Calculated properties

compound	symmetry	theory	remark	electron effective mass [m_0]
Zn5S2Te3	No. 160	r²SCAN	-	0.16
Cs2TiBrCl5	No. 107	optB88-vdW	doubtful	2.74